First-principles data

Compound & Symmetry & Case & Method & Remark & Average electron effective mass [m_0] & measured \\
\hline
KNaSr$_2$Cl$_6$ & R3 & uniaxial [11$\bar{2}$0] strain of +2.25% & r2SCAN meta-GGA & - & 0.45 & - \\
K2PdHg2Cl8 & C2/m & - & SCAN & doubtful & 1.82 & - \\
C$_{52}$H$_{46}$S$_4$ & P$\bar{1}$ & - & r2SCAN+D3(BJ) & doubtful & 2.38 & - \\
NaFeO$_3$ & R$\bar{3}$ & - & r2SCAN meta-GGA & doubtful & 6.26 & - \\
Cd$_2$BiPO$_6$ & Cmc2$_1$ & - & GGA-PBEsol & - & 1.00 & - \\
C$_{12}$H$_{16}$CdN$_2$S$_8$ & C2/m & (010) in-plane biaxial strain of +1.6%, no out-of-plane cell relaxation & r2SCAN+rVV10 & - & 1.94 & - \\
Pb$_4$Sb$_6$S$_{13}$ & P1 & pressure: 0.5 GPa & HISS+SOC & - & 0.34 & - \\
CsCdCoH$_6$ & P312 & pressure: 6 GPa & r2SCAN meta-GGA & - & 1.02 & - \\
BaMgAg$_2$Ta$_2$O$_8$ & P$\bar{3}$ & - & r2SCAN meta-GGA & - & 0.52 & - \\
lutetium fluoride & Pmmn & constrained to the LaF$_3$ lattice & r2SCAN meta-GGA & doubtful: it relaxed to a cell whose proportions differ from the given one's by over 8% & 0.50 & - \\
HgInTeI & P3m1 & biaxially strained by -1.6% in the (0001) plane & rVV10 & - & 0.11 & - \\
MoH$_3$F$_3$ & R3m & - & r2SCAN+rVV10 & - & 2.81 & - \\
C$_6$H$_6$In$_2$Br$_2$Se$_4$ & P$\bar{1}$ & pressure: 1 GPa & rVV10 & - & 0.74 & - \\
rutile SnO2 & P42/mnm & -0.75% biaxial strain in the (100) plane & r2SCAN meta-GGA & - & 0.22 & unstrained SnO2 (P42/mnm): electron mass = 0.3 m_e (density-of-states) \\
Ag2YGaGeO6 & C2 & at 1.5 GPa & r2SCAN meta-GGA & - & 0.47 & - \\
C$_2$H$_5$O$_3$Re & P2$_1$/c & pressure: 3 GPa & SCAN & doubtful & 4.79 & - \\
CoAsO$_4$ & C2/m & - & r2SCAN meta-GGA & - & 1.09 & - \\
C$_{20}$H$_{14}$N$_2$ & P$\bar{1}$ & - & DFT-LDA & - & 3.50 & - \\
CaSrSTe & R3m & - & HSE06 hybrid DFT & - & 0.38 & - \\
Ga$_2$Al$_5$P$_4$As$_3$ & R3m & - & MGGAC & - & 0.35 & - \\
Sn5SiN8 & R-3m & on the lattice of Sn5GeN8 & AM05 & doubtful: the gap is so narrow that the bands may be inverted & 0.11 & - \\
BaAlBO$_3$F$_2$ & P6$_3$/m & - & r2SCAN meta-GGA & - & 0.46 & - \\
COS & R3m & at 1.5 GPa & r2SCAN+D3(BJ) & - & 1.49 & - \\
Sr$_3$Y$_4$O$_9$ & R3 & - & r2SCAN meta-GGA & - & 0.46 & - \\
NaP$_3$O$_8$ & C2/m & - & TPSS & - & 0.70 & - \\
NdOI & P4/nmm & - & HSE06+D3(BJ) & doubtful & 7.56 & - \\
B2 strontium telluride & - & - & rMGGAC & - & 0.38 & - \\
Rb$_2$LaInTe$_4$ & P2/m & - & MS1 & - & 0.15 & - \\
Rb$_5$CuAs$_2$ & R$\bar{3}$m & - & r2SCAN meta-GGA & - & 0.22 & - \\
Zn$_2$In$_3$AlO$_8$ & R$\bar{3}$m & - & revTPSS & - & 0.21 & - \\
Ca$_2$CdTe$_3$ & Immm & - & GGA-PBEsol & - & 0.73 & - \\
PbIn$_2$SnO$_6$ & R$\bar{3}$ & - & HSE06 hybrid DFT & - & 0.30 & - \\